Within r²SCAN, orthorhombic YTa2N4 (Cmcm, orthorhombic) is found to have an elastic shear modulus of 165 GPa and a modulus of elasticity in tension of 410 GPa.